First-principles data

Q: What does r2SCAN+rVV10 give for Cd substituting for Hf (4-fold site) in Hf3Si2 (space group P4/mbm) (8.33% Cd)?
A: The density of states within about 0.4 eV of the Fermi energy is 0.479 states/eV per atom.

Q: What does r²SCAN give for iron tungsten boride (FeW7B4) (space group Imma, orthorhombic) (middle dopant–dopant configuration)?
A: The density of states within about 0.4 eV of the Fermi energy is 0.462 states/eV per atom, the spin polarisation near the Fermi level is -9.60 %, the total spin magnetic moment of the cell is 4.599 μ_B and the largest single-site spin moment (m_max) is 2.470 μ_B.

Task: estimate the LAK result for intermetallic Mg12PdIn3 (space group P4/mmm, tetragonal).
Answer: density of states within about 0.4 eV of the Fermi energy 0.357 states/eV per atom

Q: What does PBEsol give for MoW3Cr2Pd2N2 (space group Fmmm, orthorhombic)?
A: The density of states within about 0.4 eV of the Fermi energy is 0.918 states/eV per atom and the enthalpy of mixing ΔH_mix from the P4/mmm end members Mo2CrPdN and W2CrPdN is -3.451 meV per atom.

Q: What does PBEsol give for Ag substituting for In (site 1 of 4) in RhIn5 (space group Pmma) (1 in 20)?
A: The density of states within about 0.4 eV of the Fermi energy is 0.372 states/eV per atom.

Q: What does r²SCAN give for Cd substituting for Ti in TiCr2 (space group Fd-3m) (1 in 8)?
A: The density of states within about 0.4 eV of the Fermi energy is 0.792 states/eV per atom.

Q: What does PBEsol give for the Sn_Ga defect in Ti4GaGeN2 (space group P-6m2, hexagonal) (1 out of 4)?
A: The density of states within about 0.4 eV of the Fermi energy is 0.496 states/eV per atom.

Q: What does PBEsol give for the Br_O defect (2-fold site) in barium vanadium oxide (Ba5V5O14) (space group P-3m1, trigonal) (1 out of 14)?
A: The density of states within about 0.4 eV of the Fermi energy is 0.430 states/eV per atom, the spin polarisation near the Fermi level is 63.42 %, the total spin magnetic moment of the cell is 6 μ_B and the largest single-site spin moment (m_max) is 1.509 μ_B.

Task: estimate the PBEsol result for the In_Sn defect (site 4 of 6) in intermetallic Pd6NiAu2Sn6 (space group P3m1, trigonal) (1 out of 18).
Answer: density of states within about 0.4 eV of the Fermi energy 0.413 states/eV per atom

Q: What does PBEsol give for the neutral Nb_Ti defect (site 2 of 2) in titanium tantalum niobium carbide (Ti4TaNb3C8) (space group C2/m, monoclinic) (48-atom supercell)?
A: The density of states within about 0.4 eV of the Fermi energy is 0.309 states/eV per atom.

Q: What does r2SCAN+rVV10 give for the neutral V_Se defect (site 1 of 3) in Ag2MnSbSe4 (space group Pmn21, orthorhombic) (32-atom supercell)?
A: The density of states within about 0.4 eV of the Fermi energy is 0.175 states/eV per atom, the spin polarisation near the Fermi level is 60.74 %, the total spin magnetic moment of the cell is 18.09 μ_B and the largest single-site spin moment (m_max) is 4.298 μ_B.

Q: What does HSE06 give for Hf6Co4SiGe5 (space group Cm, monoclinic)?
A: The density of states within about 0.4 eV of the Fermi energy is 0.377 states/eV per atom and the enthalpy of mixing ΔH_mix from the Cmcm end members Hf3Co2Si3 and Hf3Co2Ge3 is -5.693 meV per atom.

Task: estimate the HSE12s result for Hf2Si (space group I4/mcm).
Answer: density of states within about 0.4 eV of the Fermi energy 0.317 states/eV per atom

Q: What does r²SCAN give for Hf3TaS7Se (space group P3m1, trigonal) (remark: doubtful)?
A: The density of states within about 0.4 eV of the Fermi energy is 0.211 states/eV per atom.

Task: estimate the PBEsol result for Ca2Pd3AuSi4 (space group P-4m2).
Answer: density of states within about 0.4 eV of the Fermi energy 0.471 states/eV per atom

Task: estimate the PBEsol result for Sc6P2As3Sb (space group C2/m, monoclinic).
Answer: density of states within about 0.4 eV of the Fermi energy 0.169 states/eV per atom, isotropic shear modulus μ (Hill approximation) 54.54 GPa, polycrystalline Young's modulus (Hill) 136.5 GPa, νH 0.251, isotropic aggregate VP 5.910 km s⁻¹ and transverse wave speed cT in a polycrystalline solid 3.406 km s⁻¹

Q: What does r2SCAN+SOC give for the neutral H_i defect in calcium hafnium niobium nitride (Ca4HfNb3N8) (space group R-3m, rhombohedral) (32-atom supercell)?
A: The density of states within about 0.4 eV of the Fermi energy is 0.262 states/eV per atom.

Task: estimate the N12 result for the Pb_Ga defect in manganese iron gallium carbide (Mn2Fe4Ga2C) (space group P4/mmm, tetragonal) (25% Pb-doped).
Answer: density of states within about 0.4 eV of the Fermi energy 0.889 states/eV per atom, spin polarisation near the Fermi level -39.54 %, total spin magnetic moment of the cell 24.16 μ_B and largest single-site spin moment (m_max) 2.199 μ_B

Task: estimate the HISS result for the neutral V_Pd defect in yttrium iridium palladium carbide (Y2IrPdC) (space group P4/mmm, tetragonal) (40-atom supercell).
Answer: density of states within about 0.4 eV of the Fermi energy 0.327 states/eV per atom

Task: estimate the PBEsol result for the Cu_Mg defect in intermetallic Mg2ScPd2 (space group P-3m1, trigonal) (1 out of 12).
Answer: density of states within about 0.4 eV of the Fermi energy 0.534 states/eV per atom

Task: estimate the r²SCAN result for the Cu_Au defect (site 1 of 2) in intermetallic AuAg2 (space group P-62m, hexagonal) (1 out of 9).
Answer: density of states within about 0.4 eV of the Fermi energy 0.259 states/eV per atom

Q: What does r²SCAN give for the neutral V_Mn defect in intermetallic YMn4Al8 (space group I4/mmm, tetragonal) (26-atom supercell)?
A: The density of states within about 0.4 eV of the Fermi energy is 0.639 states/eV per atom.

Q: What does r²SCAN give for the Sc_Hf defect (site 2 of 2) in Hf4ZnGeC2 (space group P-6m2, hexagonal) (1 out of 16)?
A: The density of states within about 0.4 eV of the Fermi energy is 0.396 states/eV per atom.

Task: estimate the PBEsol result for Ag4Cu3 (space group R-3m).
Answer: density of states within about 0.4 eV of the Fermi energy 0.279 states/eV per atom

Task: estimate the LAK result for W substituting for Cr in MoCr4Pt (space group F-43m) (1 in 16).
Answer: density of states within about 0.4 eV of the Fermi energy 0.865 states/eV per atom

Q: What does r²SCAN give for intermetallic InRuGa (space group Cmcm, orthorhombic)?
A: The density of states within about 0.4 eV of the Fermi energy is 0.365 states/eV per atom.

Task: estimate the PBEsol result for the neutral V_C defect (next to 3 Si and 1 W) in WTiSi3C5 (space group P3m1, trigonal) (40-atom supercell).
Answer: density of states within about 0.4 eV of the Fermi energy 0.276 states/eV per atom

Task: estimate the r2SCAN+D3(BJ) result for Hf2TaMoSi2 (space group Pmn21).
Answer: density of states within about 0.4 eV of the Fermi energy 0.261 states/eV per atom

Task: estimate the HSE06 result for Sc2PBi (space group R-3m, rhombohedral).
Answer: density of states within about 0.4 eV of the Fermi energy 0.254 states/eV per atom

Task: estimate the r²SCAN result for the Sn_Al defect in calcium manganese aluminum oxide (Ca2MnAlO5) (space group Cm, monoclinic) (1 out of 4).
Answer: density of states within about 0.4 eV of the Fermi energy 0.037 states/eV per atom, spin polarisation near the Fermi level 93.72 %, total spin magnetic moment of the cell 17 μ_B and largest single-site spin moment (m_max) 3.627 μ_B

Q: What does r²SCAN give for the neutral O_i defect in intermetallic AgAl (space group P21/m, monoclinic) (32-atom supercell)?
A: The density of states within about 0.4 eV of the Fermi energy is 0.216 states/eV per atom.

Q: What does HSE12s give for a neutral Ba vacancy in Ba2Ag4SbAs3 (space group P-4m2) (30-atom cell) (remark: doubtful: the average over energy may be far from the value at the Fermi level itself, and can even change the other way)?
A: The density of states within about 0.4 eV of the Fermi energy is 0.347 states/eV per atom.